Simulation summary

Ge1 S6 Si2 [C2/c, monoclinic], (11-1) face by r²SCAN -> surface energy γ 0.17 J/m2
Ni2 O4 Ti1 [Fd-3m, cubic], (100) face by r2SCAN+U -> surface energy γ 1.55 J/m2
As1 Te3 Zr3 [P6_3/m, hexagonal], (20-21) face by GGA-PBEsol -> surface energy γ 0.86 J/m2
Ga1 Mn1 Ni3 [C2/c, monoclinic], (001) face by r²SCAN -> surface energy γ 1.74 J/m2
Co3 Si2 [P-3m1, trigonal], (10-11) face, treated as non-magnetic by r²SCAN -> surface energy γ 2.36 J/m2
wurtsalt ZnZrN2, (10-12) face by r²SCAN -> surface energy γ 1.42 J/m2
Mo4 Na5 O16 Tb1 [I4_1/a, tetragonal], (301) face by r²SCAN (remark: perhaps lowered by a distortion) -> surface energy γ 0.50 J/m2
Ba3 Ir2 O9 [R-3m, rhombohedral], (10-17) face by r²SCAN -> surface energy γ 0.69 J/m2
Er2 Sn4 Zr3 [P6_3/mcm, hexagonal], (0001) face by r²SCAN -> surface energy γ 1.14 J/m2
Bi1 Cd1 Rb1 Te3 [Cmcm, orthorhombic], (001) face by r2SCAN+rVV10 -> surface energy γ 0.37 J/m2
CaCu5-type YFe5 [P6/mmm], (10-11) surface by r²SCAN -> surface energy γ 2.04 J/m2
Ir1 Ti1 Zr1 [Pnma, orthorhombic], (201) face by r²SCAN -> surface energy γ 2.14 J/m2